According to r2SCAN+rVV10, HfO2:Si (6.25 cat%) in the monoclinic P21/c phase (clamped to the polar phase's (001) plane at +2% biaxial strain, in its own lowest orientation, one quasi-random Hf30Si2O64 cell) has an average Bader charge of Si of 3.29 e, an average Bader charge of Hf of 2.72 e and an average Bader charge of O of -1.38 e.
According to r2SCAN+rVV10, antipolar orthorhombic (Pbca) ZrO2 with Si on 6.25% of the cation sites (clamped to the polar phase's (111) plane at +3% biaxial strain, in its own lowest orientation, one quasi-random Zr30Si2O64 cell) has an average Bader charge of Si of 3.28 e, an average Bader charge of Zr of 2.69 e and an average Bader charge of O of -1.36 e.
At the r2SCAN+rVV10 level, polar orthorhombic (Pca2_1) ZrO2, Si on 3.12% of cation sites, uncompensated O vacancies on 3.12% of O sites (stress-free, one quasi-random Zr31SiO62 cell) shows an average Bader charge of Si of 3.30 e, an average Bader charge of Zr of 2.61 e and an average Bader charge of O of -1.36 e.
At the r2SCAN+rVV10 level, Hf0.5Zr0.5O2:Si (18.8 cat%) in the monoclinic P21/c phase (stress-free, one quasi-random Hf13Zr13Si6O64 cell) (remark: the monoclinic phase is strongly distorted) shows an average Bader charge of Si of 3.31 e, an average Bader charge of Hf of 2.72 e, an average Bader charge of Zr of 2.69 e and an average Bader charge of O of -1.41 e.
At the r2SCAN+rVV10 level, the P21/c monoclinic phase of HfO2 with Si dopants on 3.12% of cation sites and Ti co-dopants on 3.12% (stress-free, one quasi-random Hf30SiTiO64 cell) shows an average Bader charge of Si of 3.28 e, an average Bader charge of Hf of 2.72 e, an average Bader charge of Ti of 2.35 e and an average Bader charge of O of -1.36 e.
At the r2SCAN level, a random diamond-cubic Si0.833Ge0.167 alloy shows an average Bader charge of Si of 0.06 e and an average Bader charge of Ge of -0.32 e.
At the r2SCAN+rVV10 level, antipolar o-ZrO2 (Pbca) with Si substituted at 18.8% of the cation sites (stress-free, one quasi-random Zr26Si6O64 cell) shows an average Bader charge of Si of 3.30 e, an average Bader charge of Zr of 2.69 e and an average Bader charge of O of -1.40 e.
At the r2SCAN+rVV10 level, monoclinic (P21/c) Hf0.5Zr0.5O2 with Si on 6.25% of the cation sites (clamped to the polar phase's (001) plane at +1% biaxial strain, in its own lowest orientation, one quasi-random Hf15Zr15Si2O64 cell) shows an average Bader charge of Si of 3.29 e, an average Bader charge of Hf of 2.72 e, an average Bader charge of Zr of 2.68 e and an average Bader charge of O of -1.37 e.